Calculated properties

HSE06 under pressure (with r2SCAN's cells and pressures) run on LaLi₃Sb₂ [P3̄m1, #164] finished: dE_g/d ln V of the lowest direct gap (HSE06) = 1.87 eV
HSE06 under pressure (with r2SCAN's cells and pressures) run on InNbF6 [R-3] finished: dE_g/d ln V of the lowest direct gap (HSE06) = 5.92 eV
HSE06 under pressure (with r2SCAN's cells and pressures) run on AuLiCl₂ [R3̄m, #166] finished: dE_g/d ln V of the lowest direct gap (HSE06) = 1.73 eV
HSE06 under pressure (with r2SCAN's cells and pressures) run on In2PaF7 [C2/c] finished: dE_g/d ln V of the lowest direct gap (HSE06) = 2.86 eV
HSE06 under pressure (with r2SCAN's cells and pressures) run on Pb₂Na₂CsF₇ [I4/mmm, #139] finished: dE_g/d ln V of the lowest direct gap (HSE06) = 4.52 eV
HSE06 under pressure (with r2SCAN+rVV10's cells and pressures) run on GaYBa₂Te₅ [Cmc2₁, #36] finished: dE_g/d ln V of the lowest direct gap (HSE06) = 2.01 eV
HSE06 under pressure (with r2SCAN+rVV10's cells and pressures) run on Ba₄NBr₄F [I222, #23] finished: dE_g/d ln V of the lowest direct gap (HSE06) = 3.33 eV
HSE06 under pressure (with r2SCAN's cells and pressures) run on VTlF₆ [R3̄, #148] finished: dE_g/d ln V of the lowest direct gap (HSE06) = 1.52 eV
HSE06 under pressure (with r2SCAN's cells and pressures) run on MgRbBr₃ [P4/mbm, #127] finished: dE_g/d ln V of the lowest direct gap (HSE06) = -7.06 eV
HSE06 under pressure (with r2SCAN+rVV10's cells and pressures) run on SnRb₆I₁₀ [P3̄1c, #163] finished: dE_g/d ln V of the lowest direct gap (HSE06) = 2.21 eV
HSE06 under pressure (with r2SCAN's cells and pressures) run on calcium nitride chloride [R3̄m, #166] finished: dE_g/d ln V of the lowest direct gap (HSE06) = 2.04 eV
HSE06 under pressure (with r2SCAN+rVV10's cells and pressures) run on RbKTe [P4/nmm] finished: dE_g/d ln V of the lowest direct gap (HSE06) = -2.16 eV